| compound | system | method | remark | infrared intensity per cell for polarization perpendicular to the surface [km/mol] |
|---|---|---|---|---|
| SiO2(101) (α-cristobalite, 4.9 single silanols/nm²) | band of the O-H stretch of hydrogen-bonded OH bonded to Si (one mode per cell) at the reacting site before the step Ga-O-H* + HfCl4 → Ga-O-HfCl3* + HCl (earlier: GaMe3 binds at O-H and loses Me as CH4, then H2O replaces the grafted group's Me with OH, releasing CH4 (twice)), cell covering 1.6 square nanometres | rev-vdW-DF2 | not checked against measurements | 130 |